{"formula": "cubic molybdenum", "sg": "Im-3m", "case": "Ag_Mo-O_i pair, supercell: 108 sites, separation: 2.11 Å, shared host neighbors: none, Mo neighbors of O: 5", "xc": "r²SCAN", "remark": "not checked against measurements; the interaction reaches far, so further shells and periodic images may matter", "binding energy (positive for attraction) [eV]": 0.151}